CH3NCH2 adsorbed on the Si-terminated (10-11) surface of hexagonal MoSi2 / rev-vdW-DF2 (remark: this method missed its lab check on binding energies) / harmonic ΔG_ads at 200 °C, 10 Pa: -0.54 eV / harmonic ΔG_ads at 300 °C, 10 Pa: -0.26 eV / harmonic ΔG_ads at 400 °C, 10 Pa: 0.02 eV
SiCl3CH2CHCH2 adsorbed on Si-terminated PtSi(011) (axes b < a < c) / optB88-vdW//rev-vdW-DF2 (remark: the same calculation in rev-vdW-DF2 missed its lab check on binding energies) / harmonic ΔG_ads at 200 °C, 10 Pa: -0.31 eV / harmonic ΔG_ads at 300 °C, 10 Pa: 0.00 eV / harmonic ΔG_ads at 400 °C, 10 Pa: 0.31 eV
Al(C2H5)2(dmap) adsorbed on Al/Ni-terminated NiAl(110), dmap: 1-dimethylamino-2-propoxide / optB88-vdW//rev-vdW-DF2 (remark: the same calculation in rev-vdW-DF2 missed its lab check on binding energies) / harmonic ΔG_ads at 200 °C, 10 Pa: -0.35 eV / harmonic ΔG_ads at 300 °C, 10 Pa: -0.05 eV / harmonic ΔG_ads at 400 °C, 10 Pa: 0.25 eV
Rh(CH2CHCH2)3/Rh(211) / RPBE//rev-vdW-DF2 (remark: the same calculation in rev-vdW-DF2 missed its lab check on binding energies; some starts fell apart, so it may be short-lived) / harmonic ΔG_ads at 200 °C, 10 Pa: -0.42 eV / harmonic ΔG_ads at 300 °C, 10 Pa: -0.13 eV / harmonic ΔG_ads at 400 °C, 10 Pa: 0.16 eV
MoOI/Mo(321) / RPBE//rev-vdW-DF2 (remark: the same calculation in rev-vdW-DF2 missed its lab check on binding energies) / harmonic ΔG_ads at 200 °C, 10 Pa: -4.48 eV / harmonic ΔG_ads at 300 °C, 10 Pa: -4.19 eV / harmonic ΔG_ads at 400 °C, 10 Pa: -3.90 eV
CH3CH(CH3)NCHCH3 on Al-terminated θ-CuAl2(001) / RPBE//rev-vdW-DF2 (remark: the same calculation in rev-vdW-DF2 missed its lab check on binding energies) / harmonic ΔG_ads at 200 °C, 10 Pa: 0.61 eV / harmonic ΔG_ads at 300 °C, 10 Pa: 0.91 eV / harmonic ΔG_ads at 400 °C, 10 Pa: 1.20 eV
Co(CH2CHCH2)(CO)3 adsorbed on Co(0001) / rev-vdW-DF2 (remark: this method missed its lab check on binding energies) / harmonic ΔG_ads at 200 °C, 10 Pa: -1.13 eV / harmonic ΔG_ads at 300 °C, 10 Pa: -0.83 eV / harmonic ΔG_ads at 400 °C, 10 Pa: -0.53 eV
atomic F adsorbed on N/Ti-terminated TiN(100) / r2SCAN+rVV10//rev-vdW-DF2 (remark: the same calculation in rev-vdW-DF2 missed its lab check on binding energies) / harmonic ΔG_ads at 200 °C, 10 Pa: -4.52 eV / harmonic ΔG_ads at 300 °C, 10 Pa: -4.31 eV / harmonic ΔG_ads at 400 °C, 10 Pa: -4.11 eV
AlCl2F adsorbate on the Al/Co-terminated CoAl(110) facet / optB88-vdW//rev-vdW-DF2 (remark: the same calculation in rev-vdW-DF2 missed its lab check on binding energies; some starts fell apart, so it may be short-lived) / harmonic ΔG_ads at 200 °C, 10 Pa: -0.73 eV / harmonic ΔG_ads at 300 °C, 10 Pa: -0.47 eV / harmonic ΔG_ads at 400 °C, 10 Pa: -0.21 eV
(CH3)3CNH2/Ir(111) / rev-vdW-DF2 (remark: this method missed its lab check on binding energies) / harmonic ΔG_ads at 200 °C, 10 Pa: -0.22 eV / harmonic ΔG_ads at 300 °C, 10 Pa: 0.05 eV / harmonic ΔG_ads at 400 °C, 10 Pa: 0.32 eV
CH3CHNCH3 adsorbate on the Al/Ir-terminated IrAl(110) facet / r2SCAN+rVV10//rev-vdW-DF2 (remark: the same calculation in rev-vdW-DF2 missed its lab check on binding energies) / harmonic ΔG_ads at 200 °C, 10 Pa: -0.22 eV / harmonic ΔG_ads at 300 °C, 10 Pa: 0.08 eV / harmonic ΔG_ads at 400 °C, 10 Pa: 0.37 eV
C2H6 adsorbate on the Co/Si-terminated CoSi2(110) facet / optB88-vdW//rev-vdW-DF2 (remark: the same calculation in rev-vdW-DF2 missed its lab check on binding energies) / harmonic ΔG_ads at 200 °C, 10 Pa: 0.65 eV / harmonic ΔG_ads at 300 °C, 10 Pa: 0.84 eV / harmonic ΔG_ads at 400 °C, 10 Pa: 1.03 eV